Calculated properties

gas-phase proton-transfer reaction Ta(CH3)Cl4 + HCl → TaCl5 + CH4 by r2SCAN-D4//ωB97X-D3(BJ) (remark: the same calculation in ωB97M-V missed its lab check on activation energies) → activation enthalpy at 298 K (from separated reactants, singlet path) 13.7 kJ/mol
gas-phase reaction MoOCl4 + CH3C(O)OH → MoO(CH3C(O)O)Cl3 + HCl by PBE0-D3(BJ)//ωB97X-D3(BJ) (remark: the same calculation in ωB97M-V missed its lab check on activation energies; the saddle lies below the separated products) → activation enthalpy at 298 K (from separated reactants, singlet path) -10.0 kJ/mol
the gas-phase oxidative addition MoI4 + CH4 → MoH(CH3)I4 by PW6B95-D3(BJ)//ωB97X-D3(BJ) (remark: the same calculation in ωB97M-V missed its lab check on activation energies) → activation enthalpy at 298 K (from separated reactants, singlet path) 201.5 kJ/mol
the gas-phase silylation InF3 + SiH2Cl2 → In(SiHCl2)F2 + HF by PW6B95-D3(BJ)//ωB97X-D3(BJ) (remark: not checked against measurements) → activation enthalpy at 298 K (from separated reactants, singlet path) 82.7 kJ/mol
formation of Nb(SiCl2CH3)(CH3)2Cl2 from Nb(CH3)3Cl2 and SiCl2 via gas-phase insertion by CCSD(T)//ωB97X-D3(BJ) (remark: the same calculation in ωB97M-V missed its lab check on activation energies; a lower saddle may exist; its basis overbinds saddles with such heavy atoms, so the barrier is probably too low) → activation enthalpy at 298 K (from separated reactants, singlet path) 12.0 kJ/mol
gas-phase protolysis WHCp2Cl + HCl → WCp2Cl2 + H2 by ωB97M-V//ωB97X-D3(BJ) (remark: this method missed its lab check on activation energies) → activation enthalpy at 298 K (from separated reactants, singlet path) 135.9 kJ/mol
the gas-phase abstraction CoCl2 + SiCl3 → CoCl + SiCl4 by PBE0-D3(BJ)//ωB97X-D3(BJ) (remark: the same calculation in ωB97M-V missed its lab check on activation energies; the saddle lies below the separated products) → activation enthalpy at 298 K (from separated reactants, triplet path) -111.5 kJ/mol
gas-phase ligand-exchange reaction MoI4 + SiCl4 → MoClI3 + SiCl3I by r2SCAN-D4//ωB97X-D3(BJ) (remark: not checked against measurements) → activation enthalpy at 298 K (from separated reactants, triplet path) 111.7 kJ/mol